Q: What does Boltzmann equation in the hybrid HSE06 give for SnV3O9 (space group Cc, no. 9) (temperature: 300) (remark: without scattering by spins)?
A: The mean lattice thermal conductivity in HSE06 at 300 K is 4.6 W/(m K), the lattice thermal conductivity in its worst direction at 300 K by the Boltzmann equation in HSE06 is 3.49 W/(m K) and the ratio of the best direction's lattice thermal conductivity to the worst's at 300 K by the Boltzmann equation in HSE06 is 1.54.

Q: What does Boltzmann equation in the hybrid HSE06 give for Cu2ZnGeTeS3 (space group P1) (temperature: 300)?
A: The mean lattice thermal conductivity in HSE06 at 300 K is 4.77 W/(m K), the lattice thermal conductivity in its worst direction at 300 K by the Boltzmann equation in HSE06 is 4.27 W/(m K), the ratio of the best direction's lattice thermal conductivity to the worst's at 300 K by the Boltzmann equation in HSE06 is 1.20, the mean width of the phonons, as a share of their frequency, at 300 K by the Boltzmann equation in HSE06 is 3.57 % and the share of the lattice thermal conductivity that is tunnelling between modes at 300 K by the Boltzmann equation in HSE06 is 2.51 %.

Task: estimate the Boltzmann equation in the hybrid HSE06 result for SrMg2Ga2N4 (space group P4/m, no. 83) (temperature: 300).
Answer: mean lattice thermal conductivity in HSE06 at 300 K 7.5 W/(m K), lattice thermal conductivity in its worst direction at 300 K by the Boltzmann equation in HSE06 4.87 W/(m K), ratio of the best direction's lattice thermal conductivity to the worst's at 300 K by the Boltzmann equation in HSE06 2.64, mean width of the phonons, as a share of their frequency, at 300 K by the Boltzmann equation in HSE06 1.27 % and share of the lattice thermal conductivity that is tunnelling between modes at 300 K by the Boltzmann equation in HSE06 3.92 %

Q: What does Boltzmann equation in the hybrid HSE06 give for barium cadmium niobate (space group P-3c1, no. 165) (temperature: 300)?
A: The mean lattice thermal conductivity in HSE06 at 300 K is 1.77 W/(m K), the lattice thermal conductivity in its worst direction at 300 K by the Boltzmann equation in HSE06 is 1.43 W/(m K), the ratio of the best direction's lattice thermal conductivity to the worst's at 300 K by the Boltzmann equation in HSE06 is 1.36, the mean width of the phonons, as a share of their frequency, in HSE06 at 300 K is 5.1 % and the share of the lattice thermal conductivity that is tunnelling between modes at 300 K by the Boltzmann equation in HSE06 is 40.32 %.